[r2SCAN] Ni3Cu3Sn2 [Pm], Cd substituting for Sn (site 2 of 2), 25% Cd: density of states within about 0.4 eV of the Fermi level = 0.521 states/eV per atom
[revTPSS] ordered Sc0.4In0.2Al0.4N [R-3m, rhombohedral], magnesium substituting for scandium (MgSc), 25% Mg-doped (remark: doubtful): net spin moment of the cell = 0.005 μB, largest spin moment on one atom = 0.085 μB